| Formula | System | Method | Remark | Result |
|---|---|---|---|---|
| Al(CH3CH(CH2)CH3)Cl2 adsorbed on Al-terminated Ni2Al3(10-11) | - | rev-vdW-DF2 | this method missed its lab check | adsorption energy ΔE_ads (exothermic negative) -2.50 eV; E_f (vs. Al(s), CH4(g), HCl(g), H2(g)) -2.12 eV |
| amorphous 4:1:1 indium-gallium-zinc oxide | hydroxyl's O at interstitial H (charge +1) | r²SCAN | such values missed their lab check; a learned potential made the glass; some sites aren't minima in HSE06; some sites include a lasting rearrangement of the glass | average magnitude of C_Q = e²qQ/h for ¹⁷O over the 6 sites with a bonding environment of 2 In and 1 Zn 4.44 MHz; ¹⁷O quadrupole coupling constant magnitude C_Q averaged over the 11 sites where the ¹⁷O bonds to 3 In 5.27 MHz |
| InF3(01-12) | ligand transfer F* + SiCl3(CH3) → Cl* + SiFCl2(CH3), which hands Cl to a top In atom (originally bonded to 6 F), 1.17 nm² cell | transition-state theory on ωB97M-V//r2SCAN+rVV10 | r2SCAN+rVV10 missed its lab check on barriers | log10 of the reaction rate per free site (s⁻¹) from the gas at 1 Torr and 150 °C 2.7; log10 of the reaction rate per free site (s⁻¹) from the gas at 1 Torr and 250 °C 2.4; log10 of the reaction rate per free site (s⁻¹) from the gas at 1 Torr and 350 °C 2.2; log10(k/s⁻¹) from the adsorbed state at 150 °C 8.8; log10(k/s⁻¹) from the adsorbed state at 250 °C 9.6; log10(k/s⁻¹) from the adsorbed state at 350 °C 10.1 |
| the reaction AlH3(N(CH3)3)* → AlH2(N(CH3)3)* + H* on Al/Ir-terminated IrAl(110) precovered with 9.8 F per nm² | 1.02 nm² cell | harmonic transition-state theory on r2SCAN+rVV10//rev-vdW-DF2 | the same calculation in rev-vdW-DF2 missed its lab check on clean surfaces' barriers; the layer has a lower arrangement that the search missed; the surface itself rearranges; counts from the reactant's rearranged layer; the top may be too high, as its layer is in a higher form than the reactant's; the search may have missed a lower arrangement of the layer; may include a further rebuilding of the surface; may be too fast, as any rise to the separated fragments isn't counted | log10(reaction probability per collision from the gas) at 300 °C, site blocking by the layer ignored 0.0 |